First-principles data

HfN in #225, I at an interstitial site (I_i), I takes a site of N and pushes that atom out, under 1 bar each of HI and H2, if no compound forms by RPBE on rescaled r²SCAN geometries (remark: not checked against measurements; the lowest interstitial has a host atom off its site, which may take a high barrier to reach; the small cell strains the interstitial, raising its energy) → log₁₀ ceq (dissolved I atoms per host atom, T = 100 °C) -190.0, log₁₀ ceq (dissolved I atoms per host atom, T = 400 °C) -107.5, log₁₀ ceq (dissolved I atoms per host atom, T = 800 °C) -69.2